First-principles data

Within GGA-PBE, monoclinic GaIn<sub>2</sub>BP<sub>4</sub> (#6) is found to have an a of 6.472 Å, a b of 3.861 Å, a cell parameter along the c axis of 6.717 Å, a mass density of 4.295 g/cm³, an average nearest-neighbor distance ⟨d<sub>NN</sub>⟩ of 2.239 Å and a lattice angle β of the conventional cell of 90.11 deg.